compound	space group	case	functional	remark	E_b of interstitial C to the vacancy (no ZPE, E_b > 0 for attraction) [eV]	binding energy E_b between the vacancy and the C interstitial (zero-point vibrations included, positive if binding is favourable) [eV]
Ru2Al3	No. 139	C bound to the Ru vacancy, C next to 4 Ru and 1 Al, one Al atom moved from its own site to a site of Ru	r2SCAN meta-GGA	not checked against measurements	0.60	0.62